{"compound": "amorphous Al2O3 with 7.2 OH per nm²", "system": "H2 adsorbed on a full inhibitor layer of methanesulfonic acid (bound by MeSO3H + OH* → CH3SO3* + H2O; 3.6 per nm²), 1.11 nm² cell", "method": "transition-state theory on HSE06-D3(BJ)//r2SCAN+rVV10", "remark": "r2SCAN+rVV10 missed its lab check on layers' densities and losses; one patch of a glass that a learned potential made; the reference surface relaxed to a lower form; the slab has a lower form", "log10 of the rate coefficient for molecular desorption in s⁻¹ at 150 °C": 12.8, "log10 of the rate coefficient for molecular desorption in s⁻¹ at 250 °C": 12.8, "log10 of the rate coefficient for molecular desorption in s⁻¹ at 350 °C": 12.8, "log10 of the rate coefficient for molecular desorption in s⁻¹ at 450 °C": 12.8}